When one impact of a neutral 50 eV Ar atom on AlN(0001), with NH2 on three in four of the top Al atoms and NH3 on the rest (incident along the normal, on a line that passes 0.88 Å from H 0.5 Å above the top and 0.77 Å from H 0.3 Å above the top, slab at 0 K, depths below the host's highest atom, negative above it) is calculated with r2SCAN molecular dynamics (remark: one trajectory, not a mean), the r(projectile–nearest atom) at t = 0.8 fs is 3.02 Å, the r(projectile–nearest atom) at t = 5 fs is 2.41 Å, the r(projectile–nearest atom) at t = 9.2 fs is 1.86 Å, the r(projectile–nearest atom) at t = 13.5 fs is 1.61 Å, the r(projectile–nearest atom) at t = 14.4 fs is 1.55 Å and the r(projectile–nearest atom) at t = 19.3 fs is 1.51 Å.

We ran r2SCAN molecular dynamics on one impact of a neutral 25 eV Ar atom on clean Cu(110) (perpendicular impact on a slab at 0 K, lateral offsets of 1.25 Å from an uppermost Cu and 1.01 Å from Cu lying 1.1 Å below the top, depth positive below the highest host atom) (remark: one trajectory, not a mean) and found that its r(projectile–nearest atom) at t = 1.2 fs is 3.97 Å, its r(projectile–nearest atom) at t = 7.1 fs is 3.36 Å, its r(projectile–nearest atom) at t = 13 fs is 2.77 Å, its r(projectile–nearest atom) at t = 19 fs is 2.21 Å, its r(projectile–nearest atom) at t = 25.1 fs is 1.74 Å and its r(projectile–nearest atom) at t = 32.3 fs is 1.62 Å.

We ran r2SCAN molecular dynamics on one impact of a neutral 25 eV Ne atom on initially bare Si(100), with buckled dimers (p(2×2)), after adding 13.5 F per nm² (incident along the normal, on a line that passes 0.72 Å from F 1.0 Å above the top and 1.81 Å from Si 0.2 Å below the top, slab at 0 K, depths below the host's highest atom, negative above it) (remark: one trajectory, not a mean) and found that its r(projectile–nearest atom) at t = 0.8 fs is 2.81 Å, its r(projectile–nearest atom) at t = 5 fs is 2.19 Å, its r(projectile–nearest atom) at t = 9.3 fs is 1.61 Å, its r(projectile–nearest atom) at t = 13.2 fs is 1.33 Å, its r(projectile–nearest atom) at t = 14.4 fs is 1.35 Å and its r(projectile–nearest atom) at t = 20.9 fs is 1.85 Å.

When one impact of a neutral 25 eV H atom on clean TiN(100) (normal incidence, aim offset 0.1 Å from the highest Ti atom, miss distances 0.10 Å from Ti at 0.2 Å depth and 0.10 Å from N at 2.2 Å depth, slab 0 K, depth below the host's highest atom, negative above) is calculated with r2SCAN molecular dynamics (remark: the pseudopotentials make the closest collision's repulsion too high; one trajectory, not a mean; leaves out the loss to the electrons, which may be larger), the r(projectile–nearest atom) at t = 0.1 fs is 2.84 Å, the r(projectile–nearest atom) at t = 1 fs is 2.21 Å, the r(projectile–nearest atom) at t = 1.9 fs is 1.58 Å, the r(projectile–nearest atom) at t = 2.8 fs is 0.96 Å, the r(projectile–nearest atom) at t = 3.5 fs is 0.72 Å and the r(projectile–nearest atom) at t = 4.5 fs is 1.17 Å.

When one impact of a neutral 25 eV Ar atom on α-quartz SiO$_{2}$(0001) with 9.7 geminal silanols per nm² after substituting Cl for 9.7 OH per nm² (polar angle 0°, aim 0.1 Å from highest Si, trajectory clearing Cl at 1.5 Å above the top by 1.31 Å and Si at the top by 0.10 Å, T$_{slab}$ = 0 K, depth origin at the host's highest atom, positive downward) is calculated with r2SCAN molecular dynamics (remark: one trajectory, not a mean), the r(projectile–nearest atom) at t = 1.2 fs is 3.66 Å, the r(projectile–nearest atom) at t = 7.1 fs is 3.06 Å, the r(projectile–nearest atom) at t = 13 fs is 2.50 Å, the r(projectile–nearest atom) at t = 19 fs is 2.05 Å, the r(projectile–nearest atom) at t = 24.1 fs is 1.90 Å and the r(projectile–nearest atom) at t = 26.9 fs is 1.96 Å.

When one impact of a neutral 50 eV Ar atom on hydroxylated monoclinic HfO$_{2}$ (-111) with terminal and bridging OH densities of 2.3 and 2.3 nm⁻² (incident along the normal, aimed at a point 0.1 Å from the highest Hf atom, on a line that passes 1.78 Å from O 0.7 Å below the top and 0.10 Å from Hf 1.7 Å below the top, slab at 0 K, depths below the host's highest atom, negative above it) is calculated with r2SCAN molecular dynamics (remark: the pseudopotentials make the closest collision's repulsion too high; one trajectory, not a mean), the r(projectile–nearest atom) at t = 0.8 fs is 3.61 Å, the r(projectile–nearest atom) at t = 5 fs is 3.11 Å, the r(projectile–nearest atom) at t = 9.2 fs is 2.66 Å, the r(projectile–nearest atom) at t = 13.4 fs is 2.28 Å, the r(projectile–nearest atom) at t = 17.6 fs is 1.82 Å and the r(projectile–nearest atom) at t = 23.1 fs is 1.38 Å.

We ran r2SCAN molecular dynamics on one impact of a neutral 75 eV Ar atom on clean W(110) (impact along the surface normal, target point offset 0.1 Å from the center of the largest top-layer opening, initial lateral distances 1.57 and 1.73 Å to top W atoms, substrate temperature 0 K, depths referenced to the highest host atom, positive inward) (remark: one trajectory, not a mean) and found that its r(projectile–nearest atom) at t = 22.2 fs is 1.66 Å, its r(projectile–nearest atom) at t = 26.7 fs is 1.68 Å, its r(projectile–nearest atom) at t = 31.5 fs is 1.32 Å, its r(projectile–nearest atom) at t = 74.8 fs is 2.36 Å, its r(projectile–nearest atom) at t = 183.5 fs is 2.67 Å and its r(projectile–nearest atom) at t = 248.4 fs is 2.60 Å.

When one impact of a neutral 15 eV Ar atom on restructured variant of non-crystalline Si$_{3}$N$_{4}$ carrying both NH and F (0° incidence, aimed 0.1 Å from the midpoint of the widest opening between the uppermost atoms, line of flight 0.24 Å from a H atom lying 1.7 Å beneath the top and 0.37 Å from a N atom lying 2.5 Å beneath the top, T$_{slab}$ = 0 K, depths below the topmost host atom (negative above)) is calculated with r2SCAN molecular dynamics (remark: one trajectory, not a mean; a learned potential made the glass), the r(projectile–nearest atom) at t = 57.1 fs is 2.52 Å, the r(projectile–nearest atom) at t = 79.5 fs is 2.02 Å, the r(projectile–nearest atom) at t = 117.5 fs is 2.24 Å, the r(projectile–nearest atom) at t = 172.4 fs is 2.19 Å, the r(projectile–nearest atom) at t = 195 fs is 2.50 Å and the r(projectile–nearest atom) at t = 237.7 fs is 3.26 Å.

We ran r2SCAN molecular dynamics on one impact of a neutral 15 eV Ar atom on Mo(110), with half a layer of O in threefold hollows (2×1) (incident along the normal, on a line that passes 0.97 Å from Mo 0.1 Å below the top and 1.70 Å from Mo at the top, slab at 0 K, depths below the host's highest atom, negative above it) (remark: one trajectory, not a mean) and found that its r(projectile–nearest atom) at t = 52.7 fs is 2.08 Å, its r(projectile–nearest atom) at t = 67.5 fs is 2.63 Å, its r(projectile–nearest atom) at t = 81 fs is 2.87 Å, its r(projectile–nearest atom) at t = 94.1 fs is 3.23 Å, its r(projectile–nearest atom) at t = 107 fs is 3.62 Å and its r(projectile–nearest atom) at t = 119.9 fs is 4.04 Å.